Calculations on a pair made of Si-site C and Si-site Ge (C_Si–Ge_Si) in beta-Si3N4 (charge 0, Cs symmetry, local vibrational mode: the 3rd highest of 4, in a phonon gap) with r2SCAN (remark: may lie within the host's longitudinal optical band) yield an angle of the motion from the c axis (for the defect's C) of 27 degrees.
Calculations on a pair made of Si-site B and interstitial H (B_Si–H_i) in zircon-type HfSiO4 (charge 0, C1 symmetry, local vibrational mode: the 4th highest of 4, shared by the defect's B and H, in a phonon gap) with r2SCAN yield an angle of the motion from the c axis (for the defect's B) of 52 degrees.
Calculations on a pair made of Si-site C and O-site S (C_Si–S_O) in low quartz (SiO2) (charge 0, C1 symmetry, local vibrational mode: the 2nd highest of 3, in a phonon gap) with r2SCAN (remark: may lie within the host's longitudinal optical band) yield an angle of the motion from the c axis (for the defect's C) of 87 degrees.
Calculations on Al on Ga's site next to interstitial F in wurtzite GaN (P63mc) (charge +1, Cs symmetry, local vibrational mode: the 3rd highest of 7, mainly a stretch of N-F) with r2SCAN (remark: may lie within the host's longitudinal optical band) yield an angle of the motion from the c axis (for the defect's F) of 5 degrees.